## Al₆P₃Sb₂As (Pm, No. 6)
r2SCAN meta-GGA results
average volume per atom: 23.6 A^3/atom

## CdSiCTe (P3m1, No. 156), point defect B_Si, substitution level 1/9
DFT (PBEsol) results
lattice parameter a: 3.830 angstrom
unit cell dimension c: 6.747 angstrom
average nearest-neighbor distance at the doped site: 1.436 angstrom
change in cell volume per atom: -1.371 %

## scheelite VLuO₄ (001) surface, 8.2 Å thick film
DFT (PBEsol) results
surface energy γ: 0.77 J/m2

## CrCuO₂ (C2/m, No. 12), neutral point defect Cr_Cu, 32-atom supercell, elemental reference states
LAK results
remark: doubtful: it includes the strain energy of another functional's geometry
E_form: 0.21 eV

## ZrHfN₂ (100) surface (Pmmn, No. 59), 4.7 Å thick film
DFT (PBEsol) results
workfunction: 3.72 eV

## rutile VO2 (P42/mnm)
DFT (PBE) results
lattice parameter a: 4.585 angstrom
unit cell dimension c: 2.840 angstrom
lab value: a = 4.555, c = 2.851 Å (rutile)

## tetragonal scheelite VBiO₄, point defect In_Bi, substitution level 1/4
DFT (PBEsol) results
substitution energy: 0.02 eV

## BiSb₃Te₆ (Pm, No. 6)
PBE+D3(BJ) results
ΔHf: -0.14 eV/atom

## In2GaPSb2 (I-4m2)
r2SCAN meta-GGA results
average volume per atom: 29.8 A^3/atom

## InTiZrN (112̄0) surface (P6̄m2, No. 187), 6.4 Å thick film
DFT (PBE) results
workfunction: 3.32 eV

## PdSi (P213), (001) surface, 9.8 Å film
DFT (PBE) results
D(E) averaged from about 0.2 eV below to about 0.2 eV above EF: 0.388 states/eV per atom

## Hf2ZrCN2 (P-3m1), neutral O interstitial, 24-atom cell, from the pure elements
DFT (PBEsol) results
E_form: -0.41 eV